{"formula": "Cr2Se2IBr", "sg": "P3m1", "case": "transition: either", "xc": "HSE06 fit to orders, Monte Carlo", "ordering temperature by the fit to orders in HSE06 [K]": 296}